With r2SCAN+rVV10, we obtain for the reaction As-As + H2 → As-H + H-As of one molecule with one As-As bond in amorphous As2Se3 (at one 2.54 Å bond picked for a low product, with the attacked As bonded to 2 Se and 1 As, and the leaving As to 2 Se and 1 As at angles of 84° and 114° to the bond, in the product) (remark: a learned potential made the glass) a Bader charge on As at the site of attack of 0.57 e, an AIM charge on the departing arsenic atom of 0.58 e, a q_Bader(attacking H of the molecule) of -0.23 e and a QTAIM charge of the transferred H atom of -0.20 e.